Simulation summary

With r2SCAN, we obtain for a dilute S dopant in TiV₂C [#63] a ΔH_sol(S on C site) of -3.02 eV, an E_sol(S_C) at the solubility limit of 0.22 eV and a S_C defect relaxation volume ΔV_rel of 7.4 Å³.